Calculated properties

We ran HSE06 on La-site Ca neighboring Al-site Mg in rhombohedral perovskite LaAlO3 (in its lowest form at each charge) (remark: rough, as the host's stress is far from linear; the pair may not be bound; not checked against measurements) and found that its Fermi level above EV at which the stable charge state changes between 0 and -2, for a hydrostatic volume change of -1.5% is 0.672 eV, its Fermi level above EV at which the stable charge state changes between 0 and -2, for a hydrostatic volume change of +1.5% is 0.708 eV and its thermodynamic transition level (0/-2) relative to the valence band maximum, uniaxial stress along [100] giving -1% strain, energetically preferred orientation is 0.632 eV.
We ran r2SCAN on Hf on Ga's site with added H near the interface of amorphous Al2O3 on β-Ga2O3(-201) (2.3 Å into the β-Ga2O3 from interface 1) (remark: one site in one model; its depth differs with its charge; not checked against measurements) and found that its binding energy (positive if bound) relative to interstitial H 4.3 Å into the β-Ga2O3 (Fermi level at the VBM of β-Ga2O3) is -0.06 eV, its binding energy (positive if bound) relative to interstitial H 4.3 Å into the β-Ga2O3 (Fermi level at mid-gap of β-Ga2O3) is -0.06 eV and its binding energy (positive if bound) relative to interstitial H 4.3 Å into the β-Ga2O3 (Fermi level at the CBM of β-Ga2O3) is -0.06 eV.
When Ga-site Fe neighboring a native N interstitial in GaN (charge +1, spin 5/2, about C1 symmetry, nucleus: Ga with 4 N at 1.89 to 2.09 Å, 3.48 Å from the atom with the most spin) is calculated with HSE06 (remark: a state with opposed spins is lower; not HSE06's ground state; the isotropic part lacks core polarization), the A_iso(⁶⁹Ga) is 10.5 MHz and the b(⁶⁹Ga) (axial hf term, A∥ = a + 2b) is 2.89 MHz.
We ran HSE06 on a Si dangling bond (backed by two Si and one O) with added S near the interface of SiO2 on Si0.75Ge0.25(001) strained to Si (0.8 Å into the Si0.75Ge0.25 from interface 2) (remark: one site in one model; a metastable level; a lower structure may be missing; the passivant also bonds to other atoms; this method missed its lab check) and found that its (+1/0) charge transition level above the VBM of Si0.75Ge0.25 is 0.45 eV and its (0/-1) charge transition level above the VBM of Si0.75Ge0.25 is 0.33 eV.
We ran rev-vdW-DF2 on the band of the free N-H stretch of hydrogen-bonded NH2 bonded to Si (one mode per cell) at the reacting site after the step N-HfCl2(NH2)* + NH3 → N-HfCl(NH2)2* + HCl (earlier: HfCl4 binds at N-H and loses Cl as HCl, then NH3 replaces the grafted group's Cl with NH2, releasing HCl) on β-Si3N4(0001) with 6.0 NH2 and 6.0 NH per nm² (1.5 nm² cell) (remark: not checked against measurements; the product may have lower forms) and found that its IR intensity per cell with the field normal to the surface is 0.9 km/mol.
We ran rev-vdW-DF2 on the band of the bend of OH bonded to Hf (one mode per cell) at the reacting site after the step O-HfCl(OH)2* + H2O → O-Hf(OH)3* + HCl (earlier: HfCl4 binds at O-H and loses Cl as HCl, then H2O replaces the grafted group's Cl with OH, releasing HCl (twice)) on (101) surface of α-cristobalite SiO2 with 4.9 Q³ silanols/nm² (1.6 nm² cell) (remark: such values missed their lab check in r2SCAN+rVV10; the product may have lower forms; less sure, as it couples to atoms that were held) and found that its harmonic vibrational wavenumber ν̃ is 737 cm⁻¹.
We ran HSE06 on r2SCAN geometries on an In atom (bonded to 5 O; 2.65 Å from the defect) at an O vacancy (charge 0; the missing O was bonded to 3 In and 1 Zn; nearest metals In at 2.0 Å, In at 2.1 Å, Zn at 2.5 Å, In at 2.7 Å and Zn at 2.9 Å) in amorphous In-Ga-Zn oxide (In:Ga:Zn = 3:1:1) (remark: such values missed their lab check, which had only other elements; a learned potential made the glass; it may ionize in a larger cell) and found that its QCC C_Q for In-115 is -304 MHz.
When the band of the O-H stretch of weakly hydrogen-bonded OH bonded to two Zn (one mode per cell) at the reacting site after the step O-H* + SiH3(NiPr2) → O-SiH3* + HNiPr2 on amorphous InGaZnO4 with a surface OH density of 6.9 nm⁻² (1.2 nm² cell) is calculated with PBEsol (remark: not checked against measurements; one small patch, and a learned potential made the glass; the product may have lower forms; rough, from few k-points), the in-plane infrared intensity Ix + Iy per cell is 410 km/mol.
We ran DD-PBE0 on HSE06 geometries on Ti-site Os in tetragonal SrTiO3 (space group I4/mcm, No. 140) (charge -1, spin 1/2, about C4h symmetry) (remark: some of the distortion may be the host's own) and found that its total spin population on the O atoms is 0.30 electrons, its total spin population on the Os atoms is 0.75 electrons, its total spin population on the Sr atoms is 0.00 electrons and its total spin population on the Ti atoms is -0.04 electrons.
We ran r2SCAN ΔSCF on r2SCAN+rVV10 geometries on a C atom (bonded to H, 2 C and Mg; C-C 1.39 to 1.49 Å, C-Mg 2.28 Å) of intact adsorbed MgCp2 on fluorinated monoclinic HfO2(-111) surface (18.3 F/nm²) (coverage 0.76 per nm²) (remark: not checked against measurements; the surface is metastable, as it has a lower form; partly dissociated, with a bond stretched by over 18%; a bond of the surface opens) and found that its ΔEB(C 1s) relative to C bound to H, 2 C and Mg in the free Mg(C5H5)2 molecule is 1.04 eV, its ΔEi of the C 1s level w.r.t. C bonded to H, 2 C and Mg in gaseous MgCp2 is 2.20 eV and its final-state relaxation contribution to the C 1s core-level binding-energy shift vs. gaseous MgCp2 (C bonded to H, 2 C and Mg) is -1.16 eV.
When the gas-phase dissociative electron attachment e⁻ + NbCl4(OSiMe3) → NbCl3(OSiMe3) + Cl⁻ is calculated with B2GP-PLYP-D3(BJ)//ωB97X-D3(BJ) (remark: not checked against measurements), the 0 K thermochemical threshold energy is -0.20 eV.
When a single In adatom on bare Ge(100), with buckled dimers (p(2×2)) (unreacted with the surface) is calculated with PBEsol (remark: the same calculation in r2SCAN+rVV10 missed its lab check), the adatom binding energy Eb, free-atom reference (positive = bound) is 2.58 eV.
We ran HISS on Sn-site Au in rutile SnO2 (net spin 0 μB at charge +1 and 1 μB at charge 0) (remark: this method missed its lab check) and found that its trap level Et − Ev (0/+) is 2.34 eV and its trap depth Ec − Et (0/+) is 1.71 eV.
When Ge-site Si neighboring a vacancy on the Ge sublattice in rutile GeO2 (space group P42/mnm, No. 136) (charge -2, spin 1, about C1 symmetry, nucleus: O with 1 Si at 1.80 Å and 1 Ge at 1.93 Å, 4.16 Å from the atom with the most spin) is calculated with r2SCAN on HSE06 geometries (remark: the sign means little, as η is near 1), the ¹⁷O CQ is -11.7 MHz.
We ran r2SCAN on Hf on W's site in amorphous Ru46W28N26 (mean over sites) (remark: not checked against measurements; a learned potential made the glass; only 2 sites gave a value) and found that its substitutional formation energy referenced to bulk Hf and bulk W is -2.03 eV.
We ran r2SCAN with half a core hole on an O atom (neighbours Zn at 1.95 Å (which has 4 O), Zn at 1.98 Å (4 O), Zn at 1.98 Å (4 O), Zn at 1.99 Å (4 O)) in a-InGaZnO (In:Ga:Zn = 1:1:4) (defect-free, quenched sample 2, rearranged to a lower form, 1 eV broadening, energy scale calibrated to ZnO's measured peak) (remark: such values missed their lab check; a learned potential made the glass) and found that its O K-edge absorption threshold (taken at a cross-section of 0.25 Mb) is 532.03 eV, its O K-edge XAS centroid (528–548 eV) is 538.91 eV, its O K-edge XAS peak position (1st of 3 peaks) is 535.3 eV, its energy position of oxygen K-edge XANES peak 2 of 3 is 537.0 eV and its O K-edge photoabsorption peak location (no. 3 of 3) is 544.8 eV.
When an O atom (bonded to 4 In; 3.83 Å from the defect) at interstitial H (charge +1; as a hydroxyl; nearest metals In at 2.5 Å, In at 2.6 Å, In at 2.6 Å, In at 3.0 Å and In at 3.4 Å) in amorphous In2O3 is calculated with HSE06 on r2SCAN geometries (remark: such values missed their lab check; a learned potential made the glass; the sign means little, as η is near 1), the electric quadrupole coupling constant C_Q of the O-17 nucleus is -2.63 MHz.
When a Zn atom (bonded to 4 O at 1.90 to 2.01 Å) in a-InGaZnO (In:Ga:Zn = 5:1:3) (defect-free, quenched sample 6) is calculated with LAK on r2SCAN geometries (remark: such values missed their lab check; a learned potential made the glass), the nuclear quadrupole coupling constant C_Q of ⁶⁷Zn is -19.8 MHz.
When substitutional Sb neighboring a C interstitial in Si (in its lowest form at each charge) is calculated with DD-r2SCAN, the trap level Et − Ev (-/0) is 1.03 eV, the pressure coefficient of the (0/-1) transition level relative to the valence band maximum is -14 meV/GPa and the ∂(E_CBM − ε(0/-1))/∂P is -3 meV/GPa.
When As-site Be in As2Se3 (space group C2/m, No. 12) (on the 4i site with 6 Se neighbours at a mean 2.68 Å) is calculated with r2SCAN+rVV10, the shortest Be–Se bond length, q = +1 is 2.21 Å, the Be off-site displacement, q = +1 is 0.66 Å, the shortest Be–Se bond length, q = -1 is 2.25 Å and the Be off-site displacement, q = -1 is 0.70 Å.
We ran LAK on r2SCAN geometries on a Zn atom (bonded to 4 O; 2.31 Å from the defect) at an O vacancy (charge 0; the missing O was bonded to 1 Ga and 3 Zn; nearest metals Zn at 1.6 Å, Zn at 1.7 Å, Ga at 1.8 Å, Zn at 2.3 Å and Zn at 3.5 Å) in gallium zinc oxide (amorphous, 1 Ga per 2 Zn) (remark: such values missed their lab check; a learned potential made the glass) and found that its nuclear quadrupole coupling constant C_Q of ⁶⁷Zn is 29.4 MHz.
When gaseous Ge(SiH3)2 (name: bis(silyl)germanium) is calculated with G0W0@ωB97X-D3(BJ)//ωB97X-D3(BJ), the negative of the energy of occupied level 1 relative to vacuum, counted from the highest, degenerate levels grouped is 8.7 eV, the negative of the energy of occupied level 2 relative to vacuum, counted from the highest, degenerate levels grouped is 9.4 eV, the negative of the energy of occupied level 3 relative to vacuum, counted from the highest, degenerate levels grouped is 12.3 eV, the negative of the energy of occupied level 4 relative to vacuum, counted from the highest, degenerate levels grouped is 12.8 eV, the negative of the energy of occupied level 5 relative to vacuum, counted from the highest, degenerate levels grouped is 15.3 eV and the negative of the energy of occupied level 6 relative to vacuum, counted from the highest, degenerate levels grouped is 17.4 eV.
When a Ga atom (bonded to 4 O; 2.43 Å from the defect) at interstitial H (charge +1; as a hydroxyl; nearest metals Ga at 2.4 Å, Ga at 2.5 Å, Ga at 3.0 Å, Ga at 3.1 Å and Ga at 3.2 Å) in amorphous Ga2O3 is calculated with HSE06 on r2SCAN geometries (remark: such values missed their lab check; a learned potential made the glass; the sign means little, as η is near 1), the ⁷¹Ga quadrupolar coupling constant C_Q is -17.7 MHz.
When polar orthorhombic (Pca21) HfO2 with Mg on 6.25% of the cation sites and Mo on 6.25% of the cation sites (stress-free, one quasi-random Hf28Mg2Mo2O64 cell) is calculated with r2SCAN+rVV10, the effective coordination number around O is 3.3 and the average bond length lav of O is 2.107 Å.